Calculated properties

formula, space group, system, method, remark, "direct multiphonon electron capture cross-section at 300 K, charge state 0 [cm²]"
monoclinic HfO2, P21/c, "Zr dopant on a Hf site, net spin 0 μB at charge 0 and 1 μB at charge -1", r²SCAN + one-dimensional multiphonon theory with HSE06 coupling, "one charge would lose its carrier to a band; from an extrapolated curve; near or past the s-wave limit, so it only shows fast capture; such values missed their lab check badly, and real capture can be far faster", 2.6e-17